Simulation summary

r2SCAN+D4 predicts that Bi8O8TeSe3 in C2/m has an energy of mixing from Bi2O2Se and Bi2O2Te in the I4/mmm structure of 5.998 meV/atom. PBE gives a (010) slab of Al$_3$InP$_2$Sb$_2$ in Cm, no. 8 (10.6 Å thin film) a surface energy of 0.55 J/m2. PET-OMat-S+D3(BJ) (machine-learned potential) predicts that a neutral magnesium vacancy defect (VMg) (site 2 of 2) in Mg$_2$CdZn$_3$O$_6$ in R3, no. 146 (24-atom supercell, elemental reference states) has a formation energy of 8.67 eV. PBE gives GeSi2 in Cm a lattice constant a of 14.61 Å, a lattice constant b of 3.920 Å and a lattice constant c of 9.379 Å.